Simulation summary

LiHgIr2Te4 [#164] by DFT (r2SCAN) → volume 24.9 Å³ per atom